La3Ag2Sn (Cmmm) by r²SCAN => EFG Vzz (Ag) 1.96 ×10²¹ V/m², electric field gradient asymmetry η at the silver nucleus 0.54, EFG Vzz (Sn) 5.00 ×10²¹ V/m², electric field gradient asymmetry η at the tin nucleus 0.84
La6Si2AsI3 (C2/m) by r2SCAN+rVV10 => EFG Vzz (Si) 1.04 ×10²¹ V/m², electric field gradient asymmetry η at the silicon nucleus 0.00, EFG Vzz (As) 3.36 ×10²¹ V/m², electric field gradient asymmetry η at the arsenic nucleus 0.04, As quadrupolar coupling magnitude 25.3 MHz, As NQR frequency ν_NQR (highest line) 12.6 MHz